Calculated properties

r2SCAN+D4 gives Cs$_2$AgAs (Cmcm) (remark: without LO-TO splitting) a highest phonon wavenumber at q = 0 (without LO–TO splitting) of 215 cm⁻¹. DFT (PBEsol) predicts that Cs$_2$CdSnI$_6$ (Fm-3m) (remark: without LO-TO splitting) has a highest phonon wavenumber at q = 0 (without LO–TO splitting) of 126 cm⁻¹.